[DFT (r2SCAN)] Ti6PtC4 (Cmcm): avg. Bader charge (Ti) = 1.63 e, avg. Bader charge (Pt) = -2.05 e, avg. Bader charge (C) = -1.93 e
[r2SCAN+U+rVV10 shifted to the HSE06 gap] VI3 (C2/c): refractive index at 589 nm for light polarized at 24° to a = 2.50, b-axis refractive index at 589 nm = 2.66, refractive index at 589 nm at 25° to the c axis = 2.87
[DFT (r2SCAN)] Hf4ZrCu (P4/mmm): bulk modulus = 109 GPa
[r2SCAN+rVV10] Ca2SnSe4 (Pnma): theoretical minimum vertical band gap in the presence of SOC = 2.00 eV
[DFT (r2SCAN)] BaPH (R3m): electron effective mass m_n* (density of states) = 1.2 m0, conduction band effective density of states N_c at 300 K = 3.1e+19 cm^-3, ΔE to next CB = 3.39 eV, hole effective mass = 0.52 m0, valence-band density-of-states effective mass = 0.90 m0, VB effective density of states at 300 K = 2.1e+19 cm^-3
[DFT (r2SCAN)] La4Co2Cu (Cmcm): imaginary part of the interband dielectric function at 0.5 eV = 96, imaginary part of the interband dielectric function at 0.75 eV = 58, imaginary part of the interband dielectric function at 1 eV = 38, imaginary part of the interband dielectric function at 1.25 eV = 34, imaginary part of the interband dielectric function at 1.5 eV = 33, imaginary part of the interband dielectric function at 2 eV = 23
[r2SCAN+U] V2O4(OH) (C2/m): net magnetization = 0.12 Bohr magnetons per atom
[DFT (r2SCAN)] Cs2Mg3NpF12 (R-3m): distance between the nearest magnesium and fluorine atoms = 1.94 Å, distance between the nearest neptunium and fluorine atoms = 2.18 Å, distance between the nearest cesium and fluorine atoms = 3.24 Å
[DFT (r2SCAN)] Mn4InGeC2 (P-6m2): distance between the nearest manganese and carbon atoms = 1.98 Å, distance between the nearest manganese and germanium atoms = 2.54 Å, distance between the nearest manganese and indium atoms = 2.87 Å
[r2SCAN+U] CuMg14MnO16 (Pmmm): bulk modulus = 169 GPa
[DFT (r2SCAN)] Zr3Co2IrGa3 (P-62m): color coordinate L* = 79, a* = -1, color parameter b* = 1, chroma C* = 2
[DFT (r2SCAN)] SrMg11Zn (C2/m): DOS at the Fermi level = 0.36 per eV per atom
[r2SCAN+U] Na2Ni2FeO6 (C2/m): mean atomic volume = 10.8 Å³ per atom
[r2SCAN+rVV10] Sr3CeTh2As6 (C2/m): avg. Bader vol. (Sr) = 19.9 Å3, avg. Bader vol. (Ce) = 20.8 Å3, avg. Bader vol. (Th) = 23.3 Å3, avg. Bader vol. (As) = 36.8 Å3
[DFT (r2SCAN)] LaNbRu2 (P4/mmm): 4d orbital population per Ru atom (occupied states) = 7.3, occupied Ru 4d band center relative to the Fermi level = -2.34 eV
[r2SCAN+U] AgCu(SeO4)2 (P-1): mean atomic volume = 13.3 Å³ per atom
[DFT (r2SCAN)] FeCo (P21/m): avg. Bader charge (Fe) = 0.19 e, avg. Bader charge (Co) = -0.19 e
[DFT (r2SCAN)] Rb2PtC2 (P-3m1): C–C nearest-neighbor distance = 1.27 Å, distance between the nearest platinum and carbon atoms = 1.97 Å, distance between the nearest rubidium and carbon atoms = 3.16 Å
[DFT (r2SCAN)] Ag6S2F (C2/m): unscreened Drude plasma energy = 2.19 eV, minimum principal-axis bare plasma energy ħω_p,min = 0.95 eV, solar absorptance of an opaque sample = 67 %, luminous transmittance of a 10 nm thick film = 45 %, spectral width of the indefinite-permittivity range = 0.38 eV, mean imaginary part of the interband dielectric function from 800 to 2500 nm = 4.1
[r2SCAN with spin–orbit coupling] BaAsSe3 (P21/c): spin-orbit-induced spin splitting in the valence band = 0.00 meV, spin-splitting coefficient α_VB = 0.00 eV Å, conduction-band spin splitting = 0.00 meV, k-linear conduction-band spin-splitting coefficient = 0.00 eV Å
[DFT (r2SCAN)] La2Mg3Ni2Zn (Cm): C_abs/V of a small sphere in water (400–700 nm) = 16 μm²/μm³, C_abs/V of a small sphere in water (700–1350 nm) = 5.3 μm²/μm³
[DFT (r2SCAN)] SrCuGa2Si (Imm2): Drude plasma frequency = 4.60 eV, √⟨v_F²⟩ = 8.39 ×10⁵ m/s, λ × ρ_0 = 20.4 ×10⁻¹⁶ Ω m², minimum plasma frequency = 3.23 eV, largest principal value of ω_p = 5.39 eV, product of resistivity and electron mean free path along the most favourable axis = 14.9 ×10⁻¹⁶ Ω m²
[r2SCAN+U] NaLiWF6 (C2/c): site-resolved magnetic moment (W) = 0.93 Bohr magnetons
[r2SCAN with spin–orbit coupling] cubic Mg2Ge: Δ_SO = 0.19 eV, spin-orbit-induced spin splitting in the valence band = 0.00 meV, spin-splitting coefficient α_VB = 0.00 eV Å, conduction-band spin splitting = 0.00 meV, k-linear conduction-band spin-splitting coefficient = 0.00 eV Å